Calculated properties

Crystal  Space group  Theory  Drude plasma frequency [eV]  v_F,rms [×10⁵ m/s]  Figure of merit ρ_0λ [×10⁻¹⁶ Ω m²]  Minimum plasma frequency [eV]  Highest plasma frequency ω_p in any direction [eV]  Resistivity–mean free path product along the best axis [×10⁻¹⁶ Ω m²]
Ti₅FeCo₄  P4/mmm  r²SCAN  4.14  4.00  12.2  3.91  4.24  11.3
MoMnCo₆  Pmm2  r²SCAN  2.35  1.69  16.8  1.80  2.93  10.7